| Crystal | Space group | Method | Density of states within about 0.4 eV of the Fermi energy [states/eV per atom] |
|---|---|---|---|
| Sr4BiTe3 | Pm-3m | TM | 0.534 |